{"formula": "ordered Hf0.25Ti0.75Si", "sg": "#11", "case": "-0.75% uniaxial strain along [100]", "xc": "r2SCAN", "unit-cell parameter a [Å]": 5.021, "b [Å]": 3.672, "c-axis lattice parameter [Å]": 13.25, "density [g/cm³]": 5.904, "nearest-neighbor distance averaged over all atoms [Å]": 2.497, "minimum distance from Ti to its nearest neighbors [Å]": 2.563}
{"formula": "Li2SrV2O7", "sg": "#63", "xc": "PBE+U", "unit-cell parameter a [Å]": 17.60, "b [Å]": 5.400, "c-axis lattice parameter [Å]": 5.399}